PBEsol run on Ca2Cu3O6 in P2/m (remark: the magnetic order is undecided) finished: net magnetic moment = 0.0 μB/atom